{"compound": "LuTiTaO6", "space_group": "P2_1/c", "method": "r2SCAN", "equilibrium crystal shape (ECS) elongation": 1.06, "flatness of the minimum-surface-energy crystal shape": 1.12, "largest {hkl} Wulff area fraction [%]": 20, "Wulff-shape surface energy Σγ_hkl A_hkl/ΣA_hkl [J/m^2]": 1.299, "formation energy ΔE_f for a 5 nm crystallite [eV/atom]": -3.345, "sphericity of the Wulff shape": 0.96}
{"compound": "La4O", "space_group": "Pm-3m", "method": "r2SCAN+rVV10", "remark": "with most of the surface rearranged", "equilibrium crystal shape (ECS) elongation": 1, "flatness of the minimum-surface-energy crystal shape": 1, "largest {hkl} Wulff area fraction [%]": 45, "Wulff-shape surface energy Σγ_hkl A_hkl/ΣA_hkl [J/m^2]": 0.885, "formation energy ΔE_f for a 5 nm crystallite [eV/atom]": -1.041, "sphericity of the Wulff shape": 0.95}
{"compound": "HoInTe2", "space_group": "R-3m", "method": "r2SCAN+rVV10", "equilibrium crystal shape (ECS) elongation": 1, "flatness of the minimum-surface-energy crystal shape": 1.78, "largest {hkl} Wulff area fraction [%]": 42, "Wulff-shape surface energy Σγ_hkl A_hkl/ΣA_hkl [J/m^2]": 0.39, "formation energy ΔE_f for a 5 nm crystallite [eV/atom]": -1.014, "sphericity of the Wulff shape": 0.86}
{"compound": "zinc-blende CdTe", "space_group": "F-43m", "method": "r2SCAN+rVV10", "equilibrium crystal shape (ECS) elongation": 1, "flatness of the minimum-surface-energy crystal shape": 1, "Wulff-shape surface energy Σγ_hkl A_hkl/ΣA_hkl [J/m^2]": 0.379, "formation energy ΔE_f for a 5 nm crystallite [eV/atom]": -0.410, "sphericity of the Wulff shape": 0.92}
{"compound": "CaSi2O5", "space_group": "P-1", "method": "r2SCAN+rVV10", "equilibrium crystal shape (ECS) elongation": 1.12, "flatness of the minimum-surface-energy crystal shape": 1.158, "largest {hkl} Wulff area fraction [%]": 21, "Wulff-shape surface energy Σγ_hkl A_hkl/ΣA_hkl [J/m^2]": 1.34, "formation energy ΔE_f for a 5 nm crystallite [eV/atom]": -3.071, "sphericity of the Wulff shape": 0.91}
{"compound": "BaPtIn6", "space_group": "P4/mmm", "method": "r2SCAN+rVV10", "equilibrium crystal shape (ECS) elongation": 1, "flatness of the minimum-surface-energy crystal shape": 1.07, "largest {hkl} Wulff area fraction [%]": 37, "Wulff-shape surface energy Σγ_hkl A_hkl/ΣA_hkl [J/m^2]": 0.85, "formation energy ΔE_f for a 5 nm crystallite [eV/atom]": -0.355, "sphericity of the Wulff shape": 0.96}
{"compound": "Mg5CdO6", "space_group": "C2/m", "method": "r2SCAN", "equilibrium crystal shape (ECS) elongation": 1, "flatness of the minimum-surface-energy crystal shape": 1, "largest {hkl} Wulff area fraction [%]": 67, "Wulff-shape surface energy Σγ_hkl A_hkl/ΣA_hkl [J/m^2]": 0.96, "formation energy ΔE_f for a 5 nm crystallite [eV/atom]": -2.564, "sphericity of the Wulff shape": 0.806}
{"compound": "La2IrO6", "space_group": "P2_1/c", "method": "r2SCAN", "equilibrium crystal shape (ECS) elongation": 1.07, "flatness of the minimum-surface-energy crystal shape": 1.07, "largest {hkl} Wulff area fraction [%]": 45, "Wulff-shape surface energy Σγ_hkl A_hkl/ΣA_hkl [J/m^2]": 0.701, "formation energy ΔE_f for a 5 nm crystallite [eV/atom]": -2.385, "sphericity of the Wulff shape": 0.86}
{"compound": "La2Ni2Cd", "space_group": "Cmmm", "method": "r2SCAN+rVV10", "equilibrium crystal shape (ECS) elongation": 1.1, "flatness of the minimum-surface-energy crystal shape": 1.081, "largest {hkl} Wulff area fraction [%]": 30, "Wulff-shape surface energy Σγ_hkl A_hkl/ΣA_hkl [J/m^2]": 1.10, "formation energy ΔE_f for a 5 nm crystallite [eV/atom]": -0.135, "sphericity of the Wulff shape": 0.94}
{"compound": "Sr3SeO6", "space_group": "R-3", "method": "r2SCAN", "equilibrium crystal shape (ECS) elongation": 1.07, "flatness of the minimum-surface-energy crystal shape": 1, "largest {hkl} Wulff area fraction [%]": 41, "Wulff-shape surface energy Σγ_hkl A_hkl/ΣA_hkl [J/m^2]": 0.89, "formation energy ΔE_f for a 5 nm crystallite [eV/atom]": -2.190, "sphericity of the Wulff shape": 0.94}
{"compound": "Ba2Ca3Mg2", "space_group": "I4/mmm", "method": "r2SCAN+rVV10", "equilibrium crystal shape (ECS) elongation": 1, "flatness of the minimum-surface-energy crystal shape": 1.369, "largest {hkl} Wulff area fraction [%]": 30, "Wulff-shape surface energy Σγ_hkl A_hkl/ΣA_hkl [J/m^2]": 0.48, "formation energy ΔE_f for a 5 nm crystallite [eV/atom]": 0.133, "sphericity of the Wulff shape": 0.91}
{"compound": "GaGe2Bi", "space_group": "I-42d", "method": "r2SCAN+rVV10", "equilibrium crystal shape (ECS) elongation": 1, "flatness of the minimum-surface-energy crystal shape": 1, "Wulff-shape surface energy Σγ_hkl A_hkl/ΣA_hkl [J/m^2]": 0.71, "formation energy ΔE_f for a 5 nm crystallite [eV/atom]": 0.262, "sphericity of the Wulff shape": 0.94}
{"compound": "Sc5Hf3N8", "space_group": "R-3m", "method": "r2SCAN+rVV10", "equilibrium crystal shape (ECS) elongation": 1, "flatness of the minimum-surface-energy crystal shape": 1, "largest {hkl} Wulff area fraction [%]": 100, "Wulff-shape surface energy Σγ_hkl A_hkl/ΣA_hkl [J/m^2]": 1.827, "formation energy ΔE_f for a 5 nm crystallite [eV/atom]": -2.042, "sphericity of the Wulff shape": 0.81}
{"compound": "YNiGe", "space_group": "Pnma", "method": "r2SCAN", "equilibrium crystal shape (ECS) elongation": 1.19, "flatness of the minimum-surface-energy crystal shape": 1.12, "largest {hkl} Wulff area fraction [%]": 41, "Wulff-shape surface energy Σγ_hkl A_hkl/ΣA_hkl [J/m^2]": 1.33, "formation energy ΔE_f for a 5 nm crystallite [eV/atom]": -0.639, "sphericity of the Wulff shape": 0.92}
{"compound": "Sc5Tl4", "space_group": "P6_3/mcm", "method": "r2SCAN+rVV10", "equilibrium crystal shape (ECS) elongation": 1, "flatness of the minimum-surface-energy crystal shape": 1.073, "largest {hkl} Wulff area fraction [%]": 31, "Wulff-shape surface energy Σγ_hkl A_hkl/ΣA_hkl [J/m^2]": 1.26, "formation energy ΔE_f for a 5 nm crystallite [eV/atom]": -0.168, "sphericity of the Wulff shape": 0.97}
{"compound": "MnCdBi", "space_group": "P4/nmm", "method": "r2SCAN", "equilibrium crystal shape (ECS) elongation": 1, "flatness of the minimum-surface-energy crystal shape": 1.47, "largest {hkl} Wulff area fraction [%]": 37, "Wulff-shape surface energy Σγ_hkl A_hkl/ΣA_hkl [J/m^2]": 0.47, "formation energy ΔE_f for a 5 nm crystallite [eV/atom]": 0.108, "sphericity of the Wulff shape": 0.91}
{"compound": "CoPt3", "space_group": "Pm-3m", "method": "r2SCAN", "equilibrium crystal shape (ECS) elongation": 1, "flatness of the minimum-surface-energy crystal shape": 1, "Wulff-shape surface energy Σγ_hkl A_hkl/ΣA_hkl [J/m^2]": 1.836, "formation energy ΔE_f for a 5 nm crystallite [eV/atom]": 0.083, "sphericity of the Wulff shape": 0.92}
{"compound": "ScHf3N", "space_group": "Pmn2_1", "method": "r2SCAN", "equilibrium crystal shape (ECS) elongation": 1.05, "flatness of the minimum-surface-energy crystal shape": 1.136, "largest {hkl} Wulff area fraction [%]": 44, "Wulff-shape surface energy Σγ_hkl A_hkl/ΣA_hkl [J/m^2]": 1.90, "formation energy ΔE_f for a 5 nm crystallite [eV/atom]": -0.526, "sphericity of the Wulff shape": 0.94}
{"compound": "CuGa5Te8", "space_group": "P-42m", "method": "r2SCAN+rVV10", "equilibrium crystal shape (ECS) elongation": 1, "flatness of the minimum-surface-energy crystal shape": 1.352, "largest {hkl} Wulff area fraction [%]": 28, "Wulff-shape surface energy Σγ_hkl A_hkl/ΣA_hkl [J/m^2]": 0.49, "formation energy ΔE_f for a 5 nm crystallite [eV/atom]": -0.245, "sphericity of the Wulff shape": 0.94}
{"compound": "Sc4HgS2", "space_group": "Cmcm", "method": "r2SCAN", "equilibrium crystal shape (ECS) elongation": 1.15, "flatness of the minimum-surface-energy crystal shape": 1.01, "largest {hkl} Wulff area fraction [%]": 54, "Wulff-shape surface energy Σγ_hkl A_hkl/ΣA_hkl [J/m^2]": 1.051, "formation energy ΔE_f for a 5 nm crystallite [eV/atom]": -1.231, "sphericity of the Wulff shape": 0.90}
{"compound": "Y2HfN", "space_group": "Immm", "method": "r2SCAN", "equilibrium crystal shape (ECS) elongation": 1.05, "flatness of the minimum-surface-energy crystal shape": 1.418, "largest {hkl} Wulff area fraction [%]": 26, "Wulff-shape surface energy Σγ_hkl A_hkl/ΣA_hkl [J/m^2]": 1.35, "formation energy ΔE_f for a 5 nm crystallite [eV/atom]": -0.676, "sphericity of the Wulff shape": 0.92}
{"compound": "Ca2B2O5", "space_group": "P2_12_12_1", "method": "r2SCAN", "equilibrium crystal shape (ECS) elongation": 1.363, "flatness of the minimum-surface-energy crystal shape": 1.67, "largest {hkl} Wulff area fraction [%]": 32, "Wulff-shape surface energy Σγ_hkl A_hkl/ΣA_hkl [J/m^2]": 0.95, "formation energy ΔE_f for a 5 nm crystallite [eV/atom]": -2.967, "sphericity of the Wulff shape": 0.86}
{"compound": "Nb4AlC3", "space_group": "P6_3/mmc", "method": "r2SCAN", "equilibrium crystal shape (ECS) elongation": 1.17, "flatness of the minimum-surface-energy crystal shape": 1, "largest {hkl} Wulff area fraction [%]": 45.1, "Wulff-shape surface energy Σγ_hkl A_hkl/ΣA_hkl [J/m^2]": 2.31, "formation energy ΔE_f for a 5 nm crystallite [eV/atom]": -0.409, "sphericity of the Wulff shape": 0.93}
{"compound": "LaPd3P2", "space_group": "C2/m", "method": "r2SCAN", "equilibrium crystal shape (ECS) elongation": 1.02, "flatness of the minimum-surface-energy crystal shape": 1.029, "largest {hkl} Wulff area fraction [%]": 41, "Wulff-shape surface energy Σγ_hkl A_hkl/ΣA_hkl [J/m^2]": 1.06, "formation energy ΔE_f for a 5 nm crystallite [eV/atom]": -0.847, "sphericity of the Wulff shape": 0.91}
{"compound": "La3Ni2Cu3", "space_group": "Cmcm", "method": "r2SCAN+rVV10", "equilibrium crystal shape (ECS) elongation": 1.07, "flatness of the minimum-surface-energy crystal shape": 1.062, "largest {hkl} Wulff area fraction [%]": 18, "Wulff-shape surface energy Σγ_hkl A_hkl/ΣA_hkl [J/m^2]": 1.20, "formation energy ΔE_f for a 5 nm crystallite [eV/atom]": -0.003, "sphericity of the Wulff shape": 0.94}
{"compound": "Nb2Co3Ge", "space_group": "P6_3/mmc", "method": "r2SCAN+rVV10", "equilibrium crystal shape (ECS) elongation": 1, "flatness of the minimum-surface-energy crystal shape": 1.05, "Wulff-shape surface energy Σγ_hkl A_hkl/ΣA_hkl [J/m^2]": 2.731, "formation energy ΔE_f for a 5 nm crystallite [eV/atom]": 0.025, "sphericity of the Wulff shape": 0.98}
{"compound": "TiNb3Sn2C2", "space_group": "P3m1", "method": "r2SCAN", "equilibrium crystal shape (ECS) elongation": 1.1, "flatness of the minimum-surface-energy crystal shape": 1, "Wulff-shape surface energy Σγ_hkl A_hkl/ΣA_hkl [J/m^2]": 1.78, "formation energy ΔE_f for a 5 nm crystallite [eV/atom]": -0.344, "sphericity of the Wulff shape": 0.95}
{"compound": "Ce4OsIr", "space_group": "C2/c", "method": "r2SCAN+rVV10", "equilibrium crystal shape (ECS) elongation": 1.07, "largest {hkl} Wulff area fraction [%]": 16, "Wulff-shape surface energy Σγ_hkl A_hkl/ΣA_hkl [J/m^2]": 1.15, "formation energy ΔE_f for a 5 nm crystallite [eV/atom]": -0.124, "sphericity of the Wulff shape": 0.96}
{"compound": "Zr3Sb", "space_group": "I-4", "method": "r2SCAN", "equilibrium crystal shape (ECS) elongation": 1, "flatness of the minimum-surface-energy crystal shape": 1, "largest {hkl} Wulff area fraction [%]": 27, "Wulff-shape surface energy Σγ_hkl A_hkl/ΣA_hkl [J/m^2]": 1.56, "formation energy ΔE_f for a 5 nm crystallite [eV/atom]": -0.297, "sphericity of the Wulff shape": 0.97}
{"compound": "Ti4GaN2", "space_group": "Cmcm", "method": "r2SCAN", "equilibrium crystal shape (ECS) elongation": 1.11, "flatness of the minimum-surface-energy crystal shape": 1.03, "largest {hkl} Wulff area fraction [%]": 50, "Wulff-shape surface energy Σγ_hkl A_hkl/ΣA_hkl [J/m^2]": 2.03, "formation energy ΔE_f for a 5 nm crystallite [eV/atom]": -1.167, "sphericity of the Wulff shape": 0.90}
{"compound": "Sc3TeSe", "space_group": "P2_1/m", "method": "r2SCAN", "equilibrium crystal shape (ECS) elongation": 1.13, "flatness of the minimum-surface-energy crystal shape": 1.092, "largest {hkl} Wulff area fraction [%]": 15, "Wulff-shape surface energy Σγ_hkl A_hkl/ΣA_hkl [J/m^2]": 0.76, "formation energy ΔE_f for a 5 nm crystallite [eV/atom]": -1.065, "sphericity of the Wulff shape": 0.95}
{"compound": "Ag4P2S7", "space_group": "C2/c", "method": "r2SCAN+rVV10", "equilibrium crystal shape (ECS) elongation": 1.03, "flatness of the minimum-surface-energy crystal shape": 1.283, "largest {hkl} Wulff area fraction [%]": 30, "Wulff-shape surface energy Σγ_hkl A_hkl/ΣA_hkl [J/m^2]": 0.38, "formation energy ΔE_f for a 5 nm crystallite [eV/atom]": -0.187, "sphericity of the Wulff shape": 0.90}